Compound, Symmetry, Method, Remark, Highest zone-center phonon frequency [cm⁻¹]
ordered Ge1.5Si1.5N4, C2, PET-OMat-S (machine-learned potential), without LO-TO splitting, 893